Computed values

amorphous InGaZnO4 of low density (4.75 g/cm³), Ga atom (neighbours O at 1.83, 1.86, 1.86 and 1.86 Å; nearest metal In at 2.99 Å; 4.88 Å from the defect) at an O vacancy (charge +1; the missing O was bonded to 2 In and 1 Ga; nearest metals In at 1.8 Å, Ga at 2.0 Å, Zn at 3.0 Å, In at 3.1 Å and Ga at 3.4 Å) by HSE06 on r²SCAN geometries (remark: a learned potential made the glass; this form is never the stable one in HSE06) => net s spin on the atom (in its PAW sphere) 0.001 electrons, net p spin on the atom (in its PAW sphere) 0.002 electrons, net d spin on the atom (in its PAW sphere) 0.001 electrons